Computed values

Q: What does r2SCAN+rVV10 give for a surface Ru atom (bonded to 9 Ru, and to 2 C of the adsorbate; 0.2 Å above the adsorbate-free surface's top heavy atom) beside reacted tricarbonyl(1,3-cyclohexadiene)ruthenium (split into C8H8O2Ru (on Ru) and CO (on Ru)) on adsorbate-free Ru(0001) (0.99 nm⁻² coverage) (remark: other products may be lower)?
A: The shortest bond length Ru-Ru is 2.67 Å, the longest bond length Ru-Ru is 2.82 Å, the shortest bond length Ru-C (to the adsorbate) is 2.04 Å and the longest bond length Ru-C (to the adsorbate) is 2.13 Å.